Computed values

| Compound | System | Theory | Remark | Result |
|---|---|---|---|---|
| OH-terminated amorphous SiO2 (4.1 OH nm⁻²) | etch step (*O)3SiF + Cl2(g) → (*O)2SiClF + *OCl (Cl2 breaking the Si-O back bond), Si center, neighbors before reaction F (1.59 Å), O (1.60 Å), O (1.63 Å) and O (1.63 Å), scission of the 1.63 Å bond, 1.45 nm² cell | HSE06-D3(BJ)//r²SCAN+rVV10 | not checked against measurements; one patch of a glass that a learned potential made; one site of one small amorphous model; the reference surface relaxed to a lower form; the surface is metastable, as it has a lower form | energy change on adsorption of the intact reactant (negative if bound) -0.44 eV; relative energy of the product (separated reactants = 0) 0.43 eV; energy of reaction from isolated reactants to product at the most favorable site sampled 0.08 eV |
| Si(100)-(2×1), with one H on each dimer atom | reaction Si-H* + Ta(OEt)5 → Si-Ta(OEt)4* + EtOH (ligand exchange on a hydrogen-ended surface), 1.18 nm² cell | HSE06-D3(BJ)//r²SCAN+rVV10 | not checked against measurements | energy change on reactant adsorption (adsorbed minus separated) -0.99 eV; reaction energy with reactants and products at infinite separation 0.03 eV; ΔE (separated reactants → adsorbed products, before desorption) -0.46 eV; energy of desorption of the volatile reaction product 0.49 eV |
| (2×1) phase of H-covered Ge(001) | reaction Ga(CH3)3(g) + H* → Ga(CH3)2* + CH4(g) (exchange with a surface group; the two bonds swap partners) at a surface Ge atom, A = 2.56 nm² per surface cell | r²SCAN+rVV10 | not checked against measurements | energy of adsorption before reaction, with negative values for bound states -0.47 eV; energy of the separated products relative to the separated reactants -1.14 eV; reaction energy ΔE, separated reactants → adsorbed products (before desorption) -1.33 eV; desorption energy of the volatile product 0.19 eV |